DFT results

low-density a-InGaZnO4 model with ρ = 5.53 g·cm⁻³, O atom (bonded to 2 In, 1 Ga and 1 Zn at 1.91 to 2.31 Å), quenched, defect-free, sample ID 5 by r²SCAN (remark: such values missed their lab check; a learned potential made the glass) -> oxygen-17 quadrupolar coupling C_Q 1.83 MHz, asymmetry ηQ of the quadrupole coupling tensor 0.74